Computed values

| Crystal | Symmetry | System | Functional | Remark | Result |
|---|---|---|---|---|---|
| Fe3Co3Ge2 | Pmmm | (001) surface | DFT (r2SCAN) | - | work function 4.36 eV |
| ZnMnO3 | R3c | - | DFT (r2SCAN) | - | volume 9.4 Å³ per atom |
| (011) orthorhombic Ba₄SbCl₅ surface | Immm | - | DFT (r2SCAN) | - | ionization energy 4.11 eV |
| tetragonal Na₄OBr₂ | I4/mmm | - | r2SCAN+rVV10 | - | shear modulus 18 GPa; Young's modulus 45 GPa |
| rhombohedral Sr₂PtZn | R3m | - | r2SCAN+rVV10 | - | magnetic moment 0.00 μB per atom |
| rhombohedral Al₃₁RhO₄₈ | R3 | - | hybrid DFT (HSE06) | - | computed band gap 5.06 eV |
| (0001) 1T-HfS₂ surface | - | - | r2SCAN+D3 | - | semilocal ionisation energy 6.51 eV; semilocal electron affinity 5.16 eV |
| rhombohedral CdAl₄As₄Se | R3m | - | a search for surface states (r2SCAN) | may differ on a face or cut of like energy | computed reach of empty surface states into the gap 0.46 eV; computed reach of filled surface states into the gap 0.00 eV; computed part of the gap that surface states fill 0.46 eV |
| orthorhombic Sr₃Pd₂Cu | Pnma | - | DFT (r2SCAN) | - | formation energy -0.43 eV per atom |
| triclinic Bi₄Cu₄W₇TeO₃₂ | P1 | - | hybrid DFT (HSE06) | - | computed band gap with spin-orbit coupling 1.91 eV; density 7.67 g/cm³; energy above competing phases 40 meV/atom |
| La3Pt4In7 | C2/m | - | r2SCAN+rVV10 | - | magnetic moment 0.00 μB per atom |
| (001) delta′-Ti₂N surface | I4₁/amd | slab: large | DFT (r2SCAN) | - | adsorption energy of C by r2SCAN -0.89 eV |
| perovskite CdSnO₃ | - | gap: HSE06, wavelength: 589, thickness: 500 | r2SCAN with independent particles and HSE06's gap, at long wavelengths | - | long-wave refractive index by independent particles 2.04; long-wave birefringence by independent particles 0.009 |
| trigonal SrZn₂As₂ | P3̄m1 | - | a fit to the RPA's screening (on r2SCAN's bands) | - | inverse range of the screening 1.24 Å⁻¹ |
| (210) double perovskite Ba₂CoMoO₆ surface | - | - | DFT (r2SCAN) | - | surface energy 1.01 J/m² |
| hexagonal KCrO₂ | P6₃/mmc | - | DFT (r2SCAN) | - | formation energy -2.15 eV per atom |